With DFT-r2SCAN, we obtain for the sodium silver sulfide NaAg3S2 in #227 a VB1–VB2 splitting of 0.00 eV.
With DFT-r2SCAN, we obtain for SrCu2Se2 in P-3m1 a VB1–VB2 splitting of 0.00 eV.
Calculations on Tl2Mg(SeO3)2 in #166 with DFT-r2SCAN yield a VB1–VB2 splitting of 0.47 eV.
Calculations on SrBiF5 in Pbcm with DFT-r2SCAN yield a VB1–VB2 splitting of 0.00 eV.
With r2SCAN+rVV10, we obtain for C12H8CdI2N2 in C2/c a VB1–VB2 splitting of 0.04 eV.
Calculations on KZn2Br5 in P21/m with r2SCAN+rVV10 yield a VB1–VB2 splitting of 0.02 eV.
With DFT-r2SCAN, we obtain for the potassium lithium hafnium sulfide K3LiHf2S6 in #12 a VB1–VB2 splitting of 0.00 eV.
Calculations on ordered Cs1.5K0.5Te in #115 with r2SCAN+rVV10 yield a VB1–VB2 splitting of 0.03 eV.
Calculations on ordered ZnSe0.5S0.5 in #160 with DFT-r2SCAN yield a VB1–VB2 splitting of 0.00 eV.
With r2SCAN+rVV10, we obtain for the rubidium praseodymium actinium telluride Rb3Pr2AcTe6 in #12 a VB1–VB2 splitting of 0.00 eV.
With DFT-r2SCAN, we obtain for LiBaClF2 in #63 a VB1–VB2 splitting of 0.13 eV.
Calculations on C12H10Br4 in #2 with r2SCAN+rVV10 yield a VB1–VB2 splitting of 0.09 eV.
With r2SCAN+rVV10, we obtain for KCuSeBr6 in #5 a VB1–VB2 splitting of 0.00 eV.
With DFT-r2SCAN, we obtain for Ag2MgF8 in P21/c a VB1–VB2 splitting of 0.00 eV.
Calculations on CdGa2SiO6 in C2/c with DFT-r2SCAN yield a VB1–VB2 splitting of 0.00 eV.
With DFT-r2SCAN, we obtain for RbNa2AsO4 in #121 a VB1–VB2 splitting of 0.00 eV.
With DFT-r2SCAN, we obtain for RbKPbF6 in P-31c a VB1–VB2 splitting of 0.00 eV.
With r2SCAN+rVV10, we obtain for CsRbNaAs in P-3m1 a VB1–VB2 splitting of 0.00 eV.
With DFT-r2SCAN, we obtain for Pr3UO6Cl3 in #176 a VB1–VB2 splitting of 0.28 eV.
Calculations on BiBS3O12 in #15 with DFT-r2SCAN yield a VB1–VB2 splitting of 0.00 eV.
Calculations on ordered InAs0.5P0.5 in #122 with r2SCAN+rVV10 yield a VB1–VB2 splitting of 0.00 eV.
Calculations on C12H10Cl2NNaO5 in #2 with r2SCAN+rVV10 yield a VB1–VB2 splitting of 0.21 eV.
With DFT-r2SCAN, we obtain for antifluorite Sr2Si a VB1–VB2 splitting of 0.00 eV.
Calculations on the promethium copper sulfide PmCu3S3 in #148 with DFT-r2SCAN yield a VB1–VB2 splitting of 0.00 eV.